First-principles data

In the lab, TiSi2 (C49, Cmcm) shows a linear thermal expansion coefficient of 10.9 10⁻⁶/K (343 to 643 K, from film stress on Si and sapphire substrates, substrate curvature).
Task: estimate the r2SCAN meta-GGA result for C49 titanium disilicide.
Answer: thermal expansion coefficient along the a axis at 300 K 10.0 ppm/°C, αb (300 K) 11.9 ppm/°C and lattice thermal expansion coefficient (1/c)(dc/dT) at 300 K 6.4 ppm/°C

Q: What does r2SCAN meta-GGA give for tetragonal barium holmium copper oxide (Ba2HoCu3O6) [P4/mmm]?
A: The atomic volume is 15 A^3/atom.